{"formula": "glassy As₂₀Sb₄₁Te₃₉", "xc": "r2SCAN with HSE06's shift", "remark": "a learned potential made the glass", "refractive index at 1550 nm": 5.404}